## In2SSe bilayer of GaSe-type layers in AbbA BccB stacking, the lower layer Se-In-In-S and the upper S-In-In-Se from the bottom, stacking listed bottom to top, anions in uppercase
rev-vdW-DF2 results
remark: not checked against measurements
calculated energy band gap: 1.13 eV

## antipolar Pbca phase of ZrO2 with Lu substituted on 6.25% of the cation sites and 1.56% of the O sites vacant for charge compensation, epitaxially strained to the (001) plane of the polar phase at 0% biaxial strain, in its own lowest-energy orientation, single Zr30Lu2O63 SQS
r2SCAN results
remark: not checked against measurements
calculated energy band gap (counting any defect levels): 3.87 eV